ullmannite-type IrSbSe in P213, (001) surface, 9.3 Å film by DFT-PBEsol => surface formation energy 1.27 J/m²
Ga2SrSi2(11-20) surface in P-3m1, film thickness 6.3 Å by PET-OMat-S (machine-learned potential) => surface formation energy 0.59 J/m²
TiZr3As4(11-20) surface in P3m1, film thickness 7.5 Å by r2SCAN+SOC (remark: doubtful: it includes the strain energy of another functional's geometry) => surface formation energy 1.47 J/m²
SrNbO3 in Pnma, (001) surface, 8.5 Å film by DFT-HSE06 (remark: doubtful: it includes the strain energy of another functional's geometry) => surface formation energy 1.31 J/m²
ZnAuGe(110) surface in F-43m, film thickness 10.7 Å by DFT (LDA) (remark: doubtful: it includes the strain energy of another functional's geometry) => surface formation energy 0.94 J/m²
Al3YO6(001) surface in C2/c, film thickness 10.2 Å by HSE12s (remark: doubtful: it includes the strain energy of another functional's geometry) => surface formation energy 1.54 J/m²
Al2Mn(010) surface in Fddd, film thickness 7.9 Å by DFT-HSE06 (remark: doubtful: it includes the strain energy of another functional's geometry) => surface formation energy 1.25 J/m²
Ga2Ag2Mg2Ba(11-20) surface in R-3m, film thickness 11.3 Å by HISS (remark: doubtful: it includes the strain energy of another functional's geometry) => surface formation energy 0.78 J/m²
TaSn2 in Fddd, (010) surface, 7.3 Å film by DFT-PBEsol => surface formation energy 1.44 J/m²
Zn5S2SeTe2 in R3m, (11-20) surface, 4.0 Å film by DFT-r2SCAN => surface formation energy 0.24 J/m²
Pt6Ge3Si(010) surface in Amm2, film thickness 5.2 Å by r2SCAN+SOC (remark: doubtful: it includes the strain energy of another functional's geometry) => surface formation energy 1.25 J/m²
half-Heusler GaLiSi(110) surface, film thickness 4.1 Å by DFT (LDA) => surface formation energy 0.96 J/m²
ScZrS in P4/nmm, (100) surface, 3.6 Å film by DFT-PBEsol => surface formation energy 1.51 J/m²
AlPd4YMg2(11-20) surface in R-3m, film thickness 6.8 Å by DFT-HSE06 (remark: doubtful: it includes the strain energy of another functional's geometry) => surface formation energy 1.11 J/m²
NbTaGe(001) surface in Pnma, film thickness 16.9 Å by HSE03 (remark: doubtful: it includes the strain energy of another functional's geometry) => surface formation energy 2.40 J/m²
SrAg2GaS4 in I-42m, (100) surface, 10.1 Å film by DFT-HSE06 (remark: doubtful: it includes the strain energy of another functional's geometry) => surface formation energy 0.38 J/m²
Ga3Ni4Mg(10-10) surface in R-3m, film thickness 5.9 Å by r2SCAN+rVV10 => surface formation energy 1.91 J/m²
SbTeSe(100) surface in C2/m, film thickness 18.8 Å by HSE12s (remark: doubtful: it includes the strain energy of another functional's geometry) => surface formation energy 0.33 J/m²
HgMgSe2(010) surface in Cm, film thickness 4.3 Å by DFT-HSE06 => surface formation energy 0.25 J/m²
AgAuLa2Mg4(110) surface in Amm2, film thickness 4.0 Å by PET-OMAD-S (machine-learned potential) => surface formation energy 0.83 J/m²
AlCoTi(001) surface in Cmcm, film thickness 8.0 Å by optB86b-vdW (remark: doubtful: it includes the strain energy of another functional's geometry) => surface formation energy 2.23 J/m²
AuAg4In in Cmmm, (100) surface, 6.1 Å film by DFT (LDA) (remark: doubtful: it includes the strain energy of another functional's geometry) => surface formation energy 1.19 J/m²
Au3Ag2In3 in P63/mcm, (10-11) surface, 11.0 Å film by DFT-HSE06 (remark: doubtful: it includes the strain energy of another functional's geometry) => surface formation energy 0.77 J/m²
LaAuO in R-3m, (11-20) surface, 6.1 Å film by DFT-PBEsol => surface formation energy 0.74 J/m²